First-principles data

* MgHg2 [I4/mmm]: PBEsol ρ 11.16 g/cm³, decomposition energy ΔEd (compound minus competing phases) -16 meV/atom, total density of states (TDOS) at EF 0.25 per eV per atom
* Se8S [P2/c]: r2SCAN+rVV10 ρ 4.42 g/cm³, decomposition energy ΔEd (compound minus competing phases) 32 meV/atom, atomisation energy per atom 2.71 eV per atom
* 2H-TaS2 [P63/mmc]: r2SCAN+rVV10 ρ 6.96 g/cm³, decomposition energy ΔEd (compound minus competing phases) -12 meV/atom, total density of states (TDOS) at EF 0.56 per eV per atom [experiment: density 6.86 g/cm³ (hexagonal)]
* CoRh3O6 [R3]: r2SCAN ρ 7.67 g/cm³, decomposition energy ΔEd (compound minus competing phases) 31 meV/atom, atomisation energy per atom 4.77 eV per atom
* CaSc3V2Mo2C8 [P3m1]: PBEsol ρ 5.35 g/cm³, decomposition energy ΔEd (compound minus competing phases) 94 meV/atom, total density of states (TDOS) at EF 0.37 per eV per atom
* MgAgAl [Cmcm]: r2SCAN ρ 4.89 g/cm³, decomposition energy ΔEd (compound minus competing phases) -11 meV/atom, atomisation energy per atom 2.88 eV per atom, total density of states (TDOS) at EF 0.21 per eV per atom
* Cs2CdGeTe4 [Fddd]: r2SCAN+rVV10 ρ 4.92 g/cm³, decomposition energy ΔEd (compound minus competing phases) -5 meV/atom, atomisation energy per atom 2.88 eV per atom
* Re6OsIr [P-3m1]: r2SCAN ρ 21.48 g/cm³, decomposition energy ΔEd (compound minus competing phases) 6 meV/atom, atomisation energy per atom 7.71 eV per atom, total density of states (TDOS) at EF 0.65 per eV per atom